Calculated properties

compound; symmetry; theory; remark; energy of formation [eV per atom]
Ni7Pt; Fm-3m, No. 225; MACE-MPA-0 (machine-learned potential); -; -0.02
Ho4CoAl12; Im-3m; PBE; -; -0.47
HgMg3S3Se; P3m1, No. 156; PET-OMat-S (machine-learned potential); -; -1.08
CGeSi10; Cm, No. 8; LDA; doubtful: it includes the strain energy of another functional's geometry; 0.17
NiCu3Al4; P4/mmm, No. 123; LDA; doubtful: it includes the strain energy of another functional's geometry; -0.32
NiCu; Pm-3m, No. 221; revPBE; doubtful: it includes the strain energy of another functional's geometry; 0.12
Tl2Fe2Ge2O7; Ama2, No. 40; PBE+U; -; -1.67
Ti5RhAl10; P4mm, No. 99; LDA; doubtful: it includes the strain energy of another functional's geometry; -0.49